Y₂CuAl₃(0 1 0) surface (Cm), 11.1 Å thick | r²SCAN | computed electronic band gap 0.00 eV
Ag2GeSSe2 (Cmc21), (100) surface, 18.2 Å film | PBEsol | computed electronic band gap 0.50 eV
MgTi₂C (P6₃/mmc) | r²SCAN | mean atomic volume 15.5 Å^3/atom
Co3Ni3Cu10 (Cmmm) | rMS-RPBEl | magnetization M 0.45 Bohr magnetons per atom
NaBaSrO₆At (F4̄3m) | PET-MAD-S 1.6+D3(BJ) (machine-learned potential) (remark: doubtful: the cell and its end members may not have kept one structure) | E_mix (ref. NaBa₂O₆At and NaSr₂O₆At, both Fm3̄m) 4.981 meV per atom
Fe₃Al₂B₂(1 0 0) surface (Cmmm), 7.2 Å thick | HSE12 | computed electronic band gap 0.00 eV
Lu₂PbCl₂ (R3̄m) | r2SCAN+D3(BJ) | heat of formation -1.55 eV per atom
WTiO₄(1 0 0) surface (P2₁2₁2), 4.6 Å thick | PBEsol | E_vac − E_VBM 5.45 eV
RhPtO₂ (R3̄m) | r²SCAN | mean atomic volume 11.9 Å^3/atom
KInW₂O₈ (P3̄m1), neutral H interstitial (Hᵢ), 36-site supercell | r²SCAN (remark: doubtful: the cell isn't fully relaxed) | total magnetization of the cell 1 μ_B | highest spin moment of any atom 0.364 μ_B
SrSi2-type BaSi₂, Ge substituting for Si (Ge(Si)), substituted fraction x = 1/32 | PET-OMat-S (machine-learned potential) | substitution energy E_sub -0.18 eV
CsRbHgTe (F-43m), neutral Rb vacancy, 32-atom cell | r²SCAN | avg. 1NN radial relaxation around the defect (+ outward, − inward) -0.804 Å | displacement d_max of the most displaced host atom 1.719 Å